First-principles data

At the r2SCAN level, HfZrO4 (Pmmn) (2 + 2 superlattice) shows a mean distance from Zr to its 4 nearest neighbours of 2.070 Å.

At the HSE06 level, Zr2TiPt3GeSi2 (Imm2, orthorhombic) shows a mean distance from Zr to its 4 nearest neighbours of 2.649 Å.